Relaxed structures from a DFT study of interstitial F at the coincidence interface of Si-terminated NiSi2(111) with N-terminated TiN(111)

They can include metastable forms and reference structures, such as a clean host or a free molecule. Learned potentials proposed many of the starting structures, and made any amorphous part.

A slab (FN48Ni36Si72Ti36), relaxed in r2SCAN with the first 45 atoms held:
193
Lattice="9.52 3.2978 0 -7.616 6.5957 0 0 0 37.05" pbc="T T F"
Ti 0.306 1.656 12.431
Ti 2.287 3.661 12.417
Ti -0.454 4.377 12.404
Ti -3.348 4.911 12.533
Ti 3.202 8.759 12.548
Ti -2.504 2.222 12.554
Ti 5.094 3.204 12.62
Ti 4.212 5.913 12.556
Ti 1.45 6.527 12.563
Ti -1.447 7.036 12.591
Ti -4.405 7.54 12.559
Ti 0.417 9.352 12.62
N 1.895 2.041 13.598
N -0.888 2.814 13.59
N 1.159 4.834 13.589
N 6.697 3.858 13.659
N -1.688 5.34 13.724
N 0.177 7.631 13.656
N -2.803 8.081 13.655
N 0.099 0.089 13.759
N -3.789 3.319 13.809
N 3.753 4.257 13.755
N -4.71 5.871 13.808
N 3.059 7.093 13.819
Si -4.98 4.329 14.694
Si 1.004 1.163 14.906
Si -1.187 4.036 14.895
Si 2.369 4.491 14.895
Si 6.536 4.207 15.338
Si 0.58 7.601 15.334
Si -3.011 7.752 15.336
Ni -3.132 3.182 15.876
Ni -4.908 6.486 15.88
Ni 2.627 6.594 15.879
Ni 0.74 3.223 16.095
Ni 8.427 3.162 16.114
Ni 4.562 3.312 16.117
Ni -1.251 6.493 16.138
Si -1.142 2.089 16.631
Si 2.664 2.154 16.641
Si 0.696 5.419 16.644
Si -3.08 5.336 16.718
Si 4.481 5.473 16.72
Si -1.163 8.72 16.693
Si 2.723 8.744 16.725
F 0.721 3.229 3.779
Ti 0.72 3.23 5.544
N 2.006 2.118 6.352
N -0.887 2.672 6.351
N 1.042 4.901 6.35
N -3.709 3.236 6.545
N 3.906 4.332 6.516
N -1.826 5.439 6.511
N -4.689 5.989 6.545
N 2.939 7.063 6.546
N 1.985 9.815 6.516
N 6.762 3.783 6.552
N 0.082 7.617 6.551
N -2.778 8.189 6.55
Ti -1.141 1.08 7.295
Ti 3.512 2.695 7.295
Ti -2.067 3.769 7.284
Ti 2.58 5.375 7.287
Ti -0.211 5.918 7.29
Ti -5.969 7.145 7.288
Ti -4.992 4.33 7.352
Ti 5.497 4.883 7.362
Ti -3.1 6.542 7.356
Ti 1.667 8.161 7.362
Ti -1.184 8.727 7.378
N -2.447 2.141 8.845
N 1.361 6.517 8.844
N -4.369 7.628 8.844
N 0.381 1.523 8.885
N 5.174 3.226 8.896
N 2.369 3.788 8.884
N -0.586 4.377 8.88
N -3.413 4.894 8.892
N 4.226 5.976 8.896
N -1.502 7.091 8.892
N 3.249 8.713 8.896
N 0.394 9.271 8.896
Ti 1.974 2.13 9.912
Ti -0.856 2.692 9.907
Ti 1.047 4.863 9.906
Ti -3.725 3.245 10.039
Ti 3.916 4.332 10.013
Ti -1.832 5.446 9.996
Ti -4.691 5.967 10.04
Ti 2.958 7.069 10.047
Ti 1.982 9.805 10.013
Ti 6.745 3.779 10.071
Ti 0.093 7.632 10.065
Ti -2.769 8.172 10.064
N 0.719 3.228 11.164
N -2.131 3.793 11.238
N 2.633 5.416 11.248
N -5.958 7.074 11.247
N 3.579 2.632 11.267
N -4.992 4.328 11.297
N 8.295 4.351 11.268
N 5.471 4.869 11.306
N -0.191 6.006 11.257
N -3.075 6.526 11.295
N 1.667 8.189 11.305
N -1.183 8.729 11.346
Si -3.107 3.21 18.187
Si -4.942 6.487 18.19
Si 2.649 6.562 18.19
Si 0.739 3.219 18.309
Si 8.41 3.231 18.323
Si 4.513 3.271 18.324
Si -1.188 6.474 18.339
Ni -1.205 2.14 19.041
Ni 2.651 2.071 19.033
Ni 0.772 5.446 19.035
Ni -1.168 8.729 19.018
Ni -3.087 5.377 19.092
Ni 4.519 5.465 19.086
Ni 2.684 8.727 19.1
Si 0.726 1.04 19.814
Si -1.149 4.326 19.809
Si 2.638 4.3 19.787
Si 6.429 4.335 19.805
Si -3.063 7.599 19.806
Si 0.747 7.633 19.799
Si -4.974 4.327 19.868
Si -1.182 2.136 21.38
Si 2.645 2.098 21.368
Si -3.079 5.409 21.402
Si 0.749 5.42 21.363
Si 4.542 5.446 21.392
Si -1.17 8.732 21.363
Si 2.645 8.729 21.408
Ni -1.144 4.335 22.14
Ni 2.647 4.287 22.102
Ni 6.436 4.335 22.136
Ni -3.054 7.615 22.129
Ni 0.716 7.62 22.12
Ni 0.716 1.046 22.153
Ni -4.979 4.338 22.2
Si -3.046 3.228 22.934
Si 4.566 3.222 22.925
Si 8.334 3.234 22.914
Si 2.623 6.499 22.866
Si -4.992 6.562 22.935
Si 0.731 3.228 22.963
Si -1.173 6.503 22.958
Si 2.659 4.294 24.45
Si -4.979 4.356 24.499
Si 6.517 4.367 24.543
Si -3.064 7.631 24.473
Si 0.701 7.585 24.454
Si 0.639 1.092 24.588
Si -1.149 4.269 24.56
Ni 2.612 6.48 25.127
Ni 8.32 3.137 25.177
Ni 4.574 3.221 25.217
Ni -3.084 3.268 25.204
Ni -4.973 6.594 25.216
Ni 0.794 3.284 25.266
Ni -1.197 6.51 25.27
Si 4.54 5.439 25.925
Si 2.647 8.692 25.862
Si 2.658 2.168 26.079
Si -3.116 5.44 26.065
Si 0.716 5.448 26.064
Si -1.183 8.719 26.059
Ni -1.131 2.061 26.561
Si -3.039 3.227 27.517
Si 8.339 3.177 27.513
Si 2.569 6.468 27.497
Si 0.662 3.212 27.62
Si 4.508 3.266 27.579
Si -5.046 6.612 27.603
Si -1.225 6.586 27.641
Ni 2.658 8.593 28.046
Ni 4.52 5.504 28.126
Ni 2.665 2.226 28.407
Ni -3.141 5.444 28.354
Ni 0.665 5.448 28.377
Ni -1.21 8.794 28.373
Ni 0.496 1.071 28.579
Si -1.356 2.141 29.006
Si -3.104 7.644 29.101
Si 0.767 7.731 29.136
Si -1.244 4.498 29.177
Si 2.647 4.458 29.161
Si 4.494 7.641 29.239
Si 6.102 4.313 29.375
Si 2.579 9.076 30.269
Si 1.615 1.561 30.454
Si 4.344 5.491 30.544

A slab (N48Ni36Si72Ti36), relaxed in r2SCAN with the first 45 atoms held:
192
Lattice="9.52 3.2978 0 -7.616 6.5957 0 0 0 37.05" pbc="T T F"
Ti 0.306 1.656 12.431
Ti 2.287 3.661 12.417
Ti -0.454 4.377 12.404
Ti -3.348 4.911 12.533
Ti 3.202 8.759 12.548
Ti -2.504 2.222 12.554
Ti 5.094 3.204 12.62
Ti 4.212 5.913 12.556
Ti 1.45 6.527 12.563
Ti -1.447 7.036 12.591
Ti -4.405 7.54 12.559
Ti 0.417 9.352 12.62
N 1.895 2.041 13.598
N -0.888 2.814 13.59
N 1.159 4.834 13.589
N 6.697 3.858 13.659
N -1.688 5.34 13.724
N 0.177 7.631 13.656
N -2.803 8.081 13.655
N 0.099 0.089 13.759
N -3.789 3.319 13.809
N 3.753 4.257 13.755
N -4.71 5.871 13.808
N 3.059 7.093 13.819
Si -4.98 4.329 14.694
Si 1.004 1.163 14.906
Si -1.187 4.036 14.895
Si 2.369 4.491 14.895
Si 6.536 4.207 15.338
Si 0.58 7.601 15.334
Si -3.011 7.752 15.336
Ni -3.132 3.182 15.876
Ni -4.908 6.486 15.88
Ni 2.627 6.594 15.879
Ni 0.74 3.223 16.095
Ni 8.427 3.162 16.114
Ni 4.562 3.312 16.117
Ni -1.251 6.493 16.138
Si -1.142 2.089 16.631
Si 2.664 2.154 16.641
Si 0.696 5.419 16.644
Si -3.08 5.336 16.718
Si 4.481 5.473 16.72
Si -1.163 8.72 16.693
Si 2.723 8.744 16.725
Ti 0.721 3.23 5.672
N 1.992 2.13 6.364
N -0.868 2.677 6.362
N 1.038 4.881 6.362
N -3.698 3.244 6.546
N 3.913 4.333 6.522
N -1.832 5.442 6.518
N -4.701 5.992 6.546
N 2.941 7.049 6.547
N 1.984 9.807 6.523
N 6.774 3.782 6.553
N 0.076 7.605 6.552
N -2.785 8.198 6.552
Ti -1.143 1.054 7.334
Ti 3.535 2.704 7.334
Ti -2.082 3.784 7.321
Ti 2.602 5.38 7.326
Ti -0.232 5.931 7.329
Ti -5.975 7.122 7.326
Ti -4.992 4.329 7.368
Ti 5.508 4.886 7.376
Ti -3.109 6.549 7.371
Ti 1.665 8.149 7.376
Ti -1.184 8.726 7.394
N -2.447 2.141 8.836
N 1.361 6.516 8.836
N -4.369 7.627 8.835
N 0.38 1.521 8.881
N 5.171 3.225 8.88
N 2.371 3.789 8.88
N -0.588 4.377 8.876
N -3.411 4.891 8.876
N 4.223 5.975 8.88
N -1.5 7.087 8.875
N 3.25 8.716 8.881
N 0.395 9.273 8.88
Ti 1.974 2.132 9.93
Ti -0.854 2.691 9.924
Ti 1.045 4.863 9.923
Ti -3.728 3.242 10.049
Ti 3.914 4.333 10.026
Ti -1.832 5.445 10.01
Ti -4.686 5.968 10.05
Ti 1.983 9.806 10.027
Ti 6.741 3.781 10.08
Ti 2.955 7.075 10.056
Ti 0.096 7.634 10.075
Ti -2.769 8.169 10.074
N 0.719 3.228 11.167
N -2.132 3.793 11.238
N 2.633 5.417 11.248
N -5.958 7.073 11.248
N 3.58 2.631 11.267
N -4.993 4.328 11.299
N 8.293 4.351 11.268
N 5.471 4.869 11.307
N -0.19 6.007 11.258
N -3.075 6.526 11.295
N 1.667 8.189 11.306
N -1.183 8.73 11.346
Si -3.106 3.209 18.187
Si -4.941 6.486 18.19
Si 2.65 6.561 18.19
Si 0.741 3.218 18.309
Si 8.412 3.23 18.323
Si 4.515 3.27 18.324
Si -1.186 6.473 18.339
Ni -1.204 2.139 19.041
Ni 2.652 2.07 19.033
Ni 0.774 5.445 19.035
Ni -1.166 8.728 19.018
Ni -3.086 5.376 19.092
Ni 4.521 5.464 19.086
Ni 2.685 8.726 19.101
Si 0.728 1.039 19.814
Si -1.147 4.325 19.809
Si 2.64 4.299 19.787
Si 6.43 4.334 19.805
Si -3.061 7.598 19.806
Si 0.748 7.631 19.799
Si -4.972 4.326 19.869
Si -1.18 2.134 21.38
Si 2.647 2.096 21.368
Si -3.077 5.407 21.402
Si 0.752 5.419 21.363
Si 4.544 5.445 21.392
Si -1.168 8.73 21.363
Si 2.648 8.728 21.408
Ni -1.142 4.333 22.14
Ni 2.649 4.285 22.102
Ni 6.439 4.333 22.135
Ni -3.052 7.614 22.129
Ni 0.719 7.618 22.121
Ni 0.718 1.044 22.153
Ni -4.976 4.336 22.201
Si -3.043 3.226 22.934
Si 4.568 3.22 22.925
Si 8.337 3.232 22.913
Si 2.625 6.497 22.866
Si -4.99 6.56 22.935
Si 0.733 3.226 22.963
Si -1.171 6.501 22.958
Si 2.662 4.292 24.45
Si -4.976 4.354 24.5
Si 6.52 4.365 24.542
Si -3.061 7.629 24.473
Si 0.705 7.583 24.455
Si 0.642 1.09 24.587
Si -1.146 4.267 24.559
Ni 2.615 6.478 25.127
Ni 8.323 3.135 25.176
Ni 4.578 3.218 25.217
Ni -3.08 3.266 25.204
Ni -4.97 6.592 25.217
Ni 0.797 3.281 25.266
Ni -1.193 6.508 25.27
Si 4.544 5.437 25.924
Si 2.65 8.69 25.863
Si 2.661 2.166 26.079
Si -3.112 5.438 26.065
Si 0.719 5.446 26.064
Si -1.18 8.717 26.059
Ni -1.127 2.058 26.561
Si -3.035 3.225 27.517
Si 8.343 3.176 27.514
Si 2.573 6.466 27.497
Si 0.664 3.209 27.62
Si 4.512 3.264 27.579
Si -5.043 6.611 27.603
Si -1.222 6.584 27.64
Ni 2.662 8.591 28.047
Ni 4.524 5.502 28.125
Ni 2.668 2.224 28.407
Ni -3.138 5.443 28.354
Ni 0.668 5.447 28.376
Ni -1.207 8.792 28.373
Ni 0.5 1.068 28.581
Si -1.351 2.139 29.007
Si -3.101 7.642 29.102
Si 0.77 7.729 29.136
Si -1.24 4.497 29.176
Si 2.651 4.457 29.16
Si 4.497 7.639 29.238
Si 6.106 4.313 29.374
Si 2.581 9.072 30.271
Si 1.625 1.555 30.454
Si 4.346 5.489 30.543
